DFT results

| formula | case | theory | remark | log10 of the molecular desorption rate constant in s⁻¹ at 150 °C |
|---|---|---|---|---|
| non-crystalline SiO2 with 4.1 surface OH groups per square nanometer | H2O adsorbed on a full inhibitor layer of trimethoxy(propyl)silane (bound by Si(nPr)(OMe)3 + H* → SiC5H13O2* + CH4O; 2.8 per nm²), supercell area of 1.45 nm² | transition-state theory on HSE06-D3(BJ)//r2SCAN+rVV10 | r2SCAN+rVV10 missed its lab check on layers' densities and losses; one patch of a glass that a learned potential made; the slab has a lower form | 12.8 |